Calculations on InNpO4(OH)2 (P-1) with r2SCAN shifted to the HSE06 gap yield a refractive index at 589 nm at 56° to the c axis of 1.84, a n(589 nm) at 21° from the a axis of 2.17 and a refractive index at 589 nm for light polarized in a second direction, also 56° from c of 2.20. With r2SCAN shifted to the HSE06 gap, we obtain for Tb3SbO7 (Cmcm) a refractive index at 589 nm for light polarized along a of 1.97, a refractive index nb at 589 nm of 1.97 and a refractive index along the c axis at 589 nm of 1.96.